Calculated properties

compound; case; method; remark; Bader charge of the reacting Hf atom at the transition state [e]; Bader charge of the reacting O atom at the transition state [e]; Bader charge of the reacting H atom at the transition state [e]; Bader charge of the reacting N atom at the transition state [e]
amorphous HfO2 with 6.7 OH per nm²; "reaction C7H8N* + H* → toluidine at a full inhibitor layer of p-toluidine (bound by toluidine + OH* → C7H8N* + H2O; 4.2 per nm²), 1.19 nm² cell"; r2SCAN+rVV10; one patch of a glass that a learned potential made; 2.64; -1.30; 0.57; -1.31